DFT results

Calculations on one impact of a neutral 75 eV Ar atom on F-terminated Si(100)-(2×1) (one F per dimer atom) (incidence 0° from the normal, target 0.1 Å from the outermost atom, F, straight path 0.11 Å from F elevated 1.5 Å above the top and 0.60 Å from Si at the top, T_slab = 0 K, at the projectile's maximum-force instant) with r²SCAN+rVV10 on r²SCAN geometries (remark: not checked against measurements; one trajectory, not a mean) yield a potential energy relative to the slab at rest and the projectile at infinity of 31.13 eV.
With PBEsol on HSE06 geometries, we obtain for W_Ge in α-Ge (at the measured lattice, charge -1, spin 1/2, about D2d symmetry, nucleus: Ge with 1 W at 2.45 Å and 3 Ge at 2.45 to 2.46 Å, 2.45 Å from the atom with the most spin, mean of 4 alike) a spin-up minus spin-down electron count in the atom's Voronoi cell of 0.017 electrons.
With r²SCAN+rVV10, we obtain for a ZrO₂(100) thin-film capacitor (tetragonal P42/nmc phase, Ni(001) electrodes, short-circuited) (8 cation planes thick, clamped to the polar phase's lattice, pseudocubic indices, fourfold axis in the plane along the polar phase's long axis, fcc Ni strained to fit the film, abrupt single-domain model, planes counted from an interface, mean of both sides) (remark: not checked against measurements) an average atoms-in-molecules (AIM) charge per cation in cation layer 1 of 2.49 e, an average atoms-in-molecules (AIM) charge per cation in cation layer 2 of 2.68 e, an average atoms-in-molecules (AIM) charge per cation in cation layer 3 of 2.68 e and an average atoms-in-molecules (AIM) charge per cation in cation layer 4 of 2.68 e.
Calculations on Sn_Ga + F near the interface of amorphous HfO₂ on amorphous InGaZnO₄ (6.2 Å into the a-InGaZnO₄ from interface 1) with HISS (remark: one site in one model; shallow levels aren't counted) yield a thermodynamically stable charge state for all Fermi levels in the gap of amorphous InGaZnO₄ of 0.00 e.